Simulation summary

Task: estimate the r2SCAN result for Cu6Hf2TaAs6 in P-31m ((11-20) biaxial strain, ε = +1.5%).
Answer: length of lattice vector a 6.779 Å, lattice constant c 6.475 Å, crystal density 8.954 g/cm^3, mean nearest-neighbor separation 2.466 Å, shortest As nearest-neighbour distance 2.401 Å and longest As–neighbour distance in the first coordination sphere 2.752 Å

Q: What does PBEsol give for HfZrMo4O16 in C2/m (uniaxial strain ε = +2% along [100])?
A: The length of lattice vector a is 14.99 Å, the b-axis length is 5.946 Å, the lattice constant c is 9.830 Å, the crystal density is 4.121 g/cm^3, the mean nearest-neighbor separation is 1.790 Å and the shortest Zr nearest-neighbour distance is 2.068 Å.

Task: estimate the PBEsol result for CoMnVS4 in Cm (spins 120° spiral).
Answer: length of lattice vector a 11.59 Å, b-axis length 3.148 Å, lattice constant c 5.635 Å, crystal density 5.221 g/cm^3 and mean nearest-neighbor separation 2.239 Å

Task: estimate the r2SCAN+D3(BJ) result for VReSe3Te in Pm ((001) biaxial strain, ε = -1%).
Answer: length of lattice vector a 5.918 Å, b-axis length 3.251 Å, lattice constant c 6.629 Å, crystal density 7.835 g/cm^3, mean nearest-neighbor separation 2.507 Å and shortest Se nearest-neighbour distance 2.429 Å

Q: What does r2SCAN give for Cr4Mo3 in C2/m ((001) biaxial strain, ε = +2.25%)?
A: The length of lattice vector a is 9.149 Å, the b-axis length is 4.302 Å, the lattice constant c is 4.870 Å, the crystal density is 8.629 g/cm^3, the mean nearest-neighbor separation is 2.548 Å and the shortest Mo nearest-neighbour distance is 2.586 Å.

Task: estimate the HSE06 result for Sc3InGaN5 in Imm2.
Answer: length of lattice vector a 3.160 Å, b-axis length 4.519 Å, lattice constant c 15.76 Å, crystal density 5.747 g/cm^3 and mean nearest-neighbor separation 2.202 Å

Task: estimate the r2SCAN result for ZnCuMo2O8 in P-1.
Answer: length of lattice vector a 4.741 Å, b-axis length 5.994 Å, lattice constant c 6.117 Å, crystal density 5.396 g/cm^3, mean nearest-neighbor separation 1.831 Å and shortest O nearest-neighbour distance 1.750 Å

Measurements on SrPdGe3 (I4mm) find a = 4.468, c = 10.286 Å (BaNiSn3 type, powder, X-ray Rietveld refinement).
Q: What does PBEsol give for SrPdGe3 in I4mm?
A: The length of lattice vector a is 4.463 Å, the lattice constant c is 10.15 Å, the crystal density is 6.765 g/cm^3 and the mean nearest-neighbor separation is 2.650 Å.

Task: estimate the r2SCAN result for Si5Ge6C in Pm.
Answer: length of lattice vector a 6.603 Å, b-axis length 3.822 Å, lattice constant c 9.339 Å, crystal density 4.144 g/cm^3, mean nearest-neighbor separation 2.242 Å and ∠(a, c) of the conventional cell 90.15 deg

Q: What does PBEsol give for GaAl4N5 in I-4?
A: The length of lattice vector a is 6.958 Å, the lattice constant c is 4.402 Å, the crystal density is 3.861 g/cm^3, the mean nearest-neighbor separation is 1.899 Å, the shortest Ga nearest-neighbour distance is 1.953 Å and the longest Ga–neighbour distance in the first coordination sphere is 1.953 Å.

Task: estimate the HSE06 result for BaCaAl4O8 in Pm ((100) biaxial strain, ε = -0.75%).
Answer: length of lattice vector a 5.648 Å, b-axis length 3.800 Å, lattice constant c 7.396 Å, crystal density 4.402 g/cm^3, mean nearest-neighbor separation 1.965 Å and shortest Ca nearest-neighbour distance 2.475 Å

Task: estimate the r2SCAN result for Ta5Mn in Cmmm.
Answer: length of lattice vector a 4.620 Å, b-axis length 13.61 Å, lattice constant c 3.213 Å, crystal density 15.78 g/cm^3, mean nearest-neighbor separation 2.726 Å and shortest Ta nearest-neighbour distance 2.643 Å